{"formula": "Ta5Ru", "case": "(010) surface slab, about 14 Å thick ({110} on the underlying cubic axes)", "xc": "AM05", "work function [eV]": 4.34}
{"formula": "Y4Ru2Ag", "sg": "R-3m", "case": "(10-11) surface, 8.2 Å film", "xc": "PBEsol", "work function [eV]": 2.63}
{"formula": "YAsSe", "sg": "Pnma", "case": "(010) surface plane, 9.6 Å film", "xc": "mTASK", "remark": "doubtful", "work function [eV]": 4.42}
{"formula": "Y4ZnAl3", "sg": "P4/mmm", "case": "(110) surface plane, 7.5 Å film", "xc": "r2SCAN+SOC", "work function [eV]": 3.67}
{"formula": "CaTaN2", "sg": "R-3m", "case": "(10-10) surface plane, 5.4 Å film", "xc": "TASK", "work function [eV]": 3.33}
{"formula": "Hf2NiGeSi", "sg": "C2/m", "case": "(010) surface, 5.8 Å film", "xc": "HSE06", "work function [eV]": 4.33}
{"formula": "AgCu2", "case": "(11-20) surface slab, about 8 Å thick ({211} on the underlying cubic axes), with Pt for the outermost Ag", "xc": "HISS", "remark": "doubtful", "work function [eV]": 4.67}
{"formula": "TaRh2", "sg": "I41/amd", "case": "(001) surface plane, 12.0 Å film", "xc": "EV93", "work function [eV]": 4.16}
{"formula": "Y3Pt2Si3", "sg": "Cmcm", "case": "(110) surface, 7.8 Å film", "xc": "PBEsol", "work function [eV]": 3.31}
{"formula": "Zr2PtGe", "case": "(010) film, about 8 Å thick (on the ordered crystal's own axes), with Ag for the outermost Pt", "xc": "HISS", "work function [eV]": 3.66}
{"formula": "Ti2RuCoSi2", "sg": "Pmn21", "case": "(100) surface plane, 7.6 Å film", "xc": "HSE06", "work function [eV]": 4.39}
{"formula": "TaPd3", "sg": "P21/m", "case": "(001) surface plane, 9.0 Å film", "xc": "HISS", "work function [eV]": 4.74}
{"formula": "Au2AgZn", "sg": "P4/mmm", "case": "(110) surface plane, 6.3 Å film", "xc": "HSE06", "work function [eV]": 4.53}
{"formula": "Ta3W4Mo", "sg": "P4/mmm", "case": "(110) surface plane, 11.3 Å film", "xc": "PBEsol", "work function [eV]": 4.79}
{"formula": "La6RhSn2", "sg": "P-62m", "case": "(10-10) surface plane, 14.7 Å film", "xc": "BLYP", "work function [eV]": 1.37}
{"formula": "VCr2Mn3", "sg": "P4/mmm", "case": "(110) surface plane, 9.9 Å film", "xc": "PBEsol", "work function [eV]": 4.89}
{"formula": "SrPd5Bi2", "sg": "Immm", "case": "(001) surface plane, 11.5 Å film", "xc": "mTASK", "work function [eV]": 3.96}
{"formula": "MgLaYAl", "sg": "F-43m", "case": "(110) surface, 10.6 Å film", "xc": "PBEsol", "work function [eV]": 3.49}
{"formula": "La3FeAu", "sg": "C2/m", "case": "(010) surface plane, 3.8 Å film", "xc": "HISS", "work function [eV]": 2.31}
{"formula": "Fe4IrAl5", "case": "(110) surface slab, about 8 Å thick, with Zn for the outermost Al", "xc": "HSE12", "remark": "doubtful", "work function [eV]": 4.49}
{"formula": "NbWS3Se", "case": "Sb substituting for Se in a sheet, 1 in 6", "xc": "HSE06", "remark": "doubtful", "work function [eV]": 6.03}
{"formula": "In5Sn", "sg": "R32", "case": "(10-10) surface, 6.6 Å film", "xc": "r²SCAN", "work function [eV]": 4.06}
{"formula": "Sc2Pd2Ga", "sg": "Immm", "case": "(100) surface plane, 6.4 Å film", "xc": "PBEsol", "work function [eV]": 4.12}
{"formula": "PtNi2", "sg": "Cmcm", "case": "(001) surface plane, 9.2 Å film", "xc": "r2SCAN+rVV10", "work function [eV]": 5.21}
{"formula": "Pt5PdCu6", "sg": "P2/m", "case": "(001) surface, 13.0 Å film", "xc": "LDA", "work function [eV]": 5.69}
{"formula": "Nb5Ir4Rh", "sg": "P4/mmm", "case": "(101) surface plane, 8.4 Å film", "xc": "HSE06", "work function [eV]": 4.08}
{"formula": "Ca3IrSn3", "sg": "C2/m", "case": "(110) surface plane, 8.4 Å film", "xc": "vdW-DF2", "work function [eV]": 2.95}
{"formula": "BaRhB", "sg": "P4/nmm", "case": "(100) surface plane, 9.7 Å film", "xc": "PBEsol", "work function [eV]": 2.85}
{"formula": "Pd6SnSb2", "sg": "P-62m", "case": "(10-10) surface, 19.3 Å film", "xc": "r2SCAN+SOC", "work function [eV]": 4.63}
{"formula": "Co2NiCu", "sg": "R3m", "case": "(11-20) surface plane, 3.7 Å film", "xc": "r²SCAN", "work function [eV]": 4.28}
{"formula": "Hf3IrAu2Al3", "sg": "P-62m", "case": "(10-10) surface plane, 5.8 Å film", "xc": "PBEsol", "work function [eV]": 3.70}
{"formula": "PbSn2Te3", "sg": "Immm", "case": "(100) surface, 6.7 Å film", "xc": "N12", "remark": "doubtful", "work function [eV]": 4.02}